A cobalt-on-silicon substitution (Co(Si)) in β-zirconium monosilicide (substitution level 1/12) was studied in DFT (r2SCAN), where its unit-cell parameter a equals 3.793 Å, its lattice constant b equals 9.937 Å, its cell parameter along the c axis equals 3.743 Å, its mean distance between the dopant and its 9 nearest neighbours equals 2.658 Å and its atomic volume change ΔΩ/Ω_0 equals 0.086 %. F substituting for O (next to 2 Zr) in Gd2Zr2O7 (Fd-3m) (1 in 28) was studied in DFT-PBEsol, where its unit-cell parameter a equals 10.50 Å, its mean distance between the dopant and its 2 nearest neighbours equals 2.172 Å and its atomic volume change ΔΩ/Ω_0 equals -0.114 %. CuYSe2 (P21/c) was studied in DFT (r2SCAN), where its unit-cell parameter a equals 6.621 Å, its lattice constant b equals 7.291 Å and its cell parameter along the c axis equals 7.055 Å. A cesium-on-barium substitution (Cs(Ba)) in PdSr3Ba (Pm-3m) (substitution level 1/8) was studied in DFT (r2SCAN), where its unit-cell parameter a equals 6.167 Å, its mean distance between the dopant and its 12 nearest neighbours equals 4.420 Å and its atomic volume change ΔΩ/Ω_0 equals 0.656 %.